Simulation summary

When tetragonal Ta<sub>5</sub>Si<sub>3</sub> is calculated with DFT-r2SCAN, the bulk modulus is 230 GPa.
We ran r²SCAN+rVV10 on Al<sub>2</sub>GeTe (space group I-42d, No. 122) and found that its bulk modulus is 57 GPa.
When Ga<sub>4</sub>Sn<sub>3</sub>O<sub>12</sub> (space group P-1, No. 2) is calculated with r²SCAN+rVV10, the bulk modulus is 203 GPa.
We ran DFT-r2SCAN on Ti<sub>3</sub>O<sub>4</sub> (space group I4/mmm, No. 139) and found that its bulk modulus is 233 GPa.
When antiperovskite Mn<sub>3</sub>SnN (space group Pm-3m, No. 221) is calculated with DFT-r2SCAN, the bulk modulus is 90 GPa.
We ran r²SCAN+U on Cu<sub>2</sub>NiSiO<sub>5</sub> (space group C2/c, No. 15) and found that its bulk modulus is 109 GPa.
We ran DFT-r2SCAN on Gd3Ni6Ga2 (space group Im-3m) and found that its bulk modulus is 108 GPa.
We ran r²SCAN+rVV10 on Cs2HgSe2 (space group Pbam) and found that its bulk modulus is 16 GPa.
When Co8H (space group R-3m) is calculated with DFT-r2SCAN, the bulk modulus is 205 GPa.
When CaMgS<sub>2</sub> (space group R-3m, No. 166) is calculated with DFT-r2SCAN, the bulk modulus is 70 GPa.
When schafarzikite-type NiSb<sub>2</sub>O<sub>4</sub> is calculated with r²SCAN+U, the bulk modulus is 65 GPa.
When NbS<sub>3</sub>-I is calculated with r²SCAN+rVV10, the bulk modulus is 47 GPa.
We ran DFT-r2SCAN on CrRh<sub>4</sub> (space group I4/m, No. 87) and found that its bulk modulus is 236 GPa.
When walstromite (BaCa<sub>2</sub>Si<sub>3</sub>O<sub>9</sub>) is calculated with r²SCAN+rVV10, the bulk modulus is 91 GPa.
We ran DFT-r2SCAN on InSiS<sub>3</sub> (space group P1, No. 1) and found that its bulk modulus is 23 GPa.
When BaAl<sub>4</sub> (space group I4/mmm, No. 139) is calculated with DFT-PBEsol, the bulk modulus is 55 GPa.
When SrCuO2 (space group Cmcm) is calculated with r²SCAN+U, the bulk modulus is 101 GPa.
We ran DFT-r2SCAN on Rh4InAs3 (space group Pm) and found that its bulk modulus is 158 GPa.
We ran DFT-r2SCAN on OsSbTe (space group P21/c) and found that its bulk modulus is 132 GPa.
When Hf<sub>3</sub>C<sub>2</sub>O (space group C2/m, No. 12) is calculated with DFT-r2SCAN, the bulk modulus is 231 GPa.
We ran r²SCAN+rVV10 on Ca4NH5 (space group P-3m1) and found that its bulk modulus is 46 GPa.
When Zn<sub>2</sub>V<sub>3</sub>O<sub>8</sub> (space group P6<sub>3</sub>mc, No. 186) is calculated with r²SCAN+U, the bulk modulus is 163 GPa.
We ran DFT-r2SCAN on NiMn<sub>2</sub>S<sub>4</sub> (space group Fd-3m, No. 227) and found that its bulk modulus is 77 GPa.
When Ti<sub>4</sub>BN<sub>2</sub> (space group Cmcm, No. 63) is calculated with DFT-r2SCAN, the bulk modulus is 232 GPa.
When K<sub>2</sub>Al<sub>2</sub>As<sub>2</sub>O<sub>7</sub> (space group P-3m1, No. 164) is calculated with DFT-r2SCAN, the bulk modulus is 61 GPa.
We ran DFT-r2SCAN on AgHg<sub>2</sub>AlS<sub>4</sub> (space group I-42m, No. 121) and found that its bulk modulus is 63 GPa.
We ran DFT-r2SCAN on KBaP (space group F-43m) and found that its bulk modulus is 26 GPa.
We ran DFT-PBEsol on Th<sub>5</sub>Si<sub>6</sub> (space group Cmmm, No. 65) and found that its bulk modulus is 108 GPa.
When GdTaC2 (space group R-3m) is calculated with DFT-r2SCAN, the bulk modulus is 213 GPa.
We ran DFT-r2SCAN on Ta<sub>3</sub>BeB<sub>3</sub> (space group Imm2, No. 44) and found that its bulk modulus is 281 GPa.
When InGeS<sub>3</sub> (space group P-31m, No. 162) is calculated with DFT-r2SCAN, the bulk modulus is 25 GPa.
We ran DFT-r2SCAN on BaCu<sub>2</sub>S<sub>2</sub> (space group I4/mmm, No. 139) and found that its bulk modulus is 73 GPa.